SrBaPbF6 (P3m1); PBE (remark: doubtful: it includes the strain energy of another functional's geometry); formation energy referenced to the P-3m1 phases of SrBa2F6 and SrPb2F6: 2.024 meV/atom